Computed values

COTe in R3m by rVV10 => incompressibility 9 GPa
C22H12N2O2S in P-1, at 1 GPa by rVV10 => maximum first-shell bond length around oxygen 1.458 Å, dilatation ΔV/V -5.685 %